N12 gives At3CsKRb in C2/m a mixing enthalpy with respect to P-3m1 CsK2At3 and P-3m1 CsRb2At3 of 1.791 meV atom⁻¹.